Calculated properties

| Formula | Space group | Case | Method | Remark | Result |
|---|---|---|---|---|---|
| ordered AlP0.25As0.75 | Pmm2, No. 25 | biaxial ε_∥ = -2.4%, (001) plane | r2SCAN | - | average electron effective mass 0.31 m₀ |
| ordered GeS0.5Se0.5 | P21/c, No. 14 | - | PET-MAD-S 1.6 (machine-learned potential) | doubtful: it includes the strain energy of another functional's geometry | energy relative to the Pmn21 ordering -1.233 meV/atom |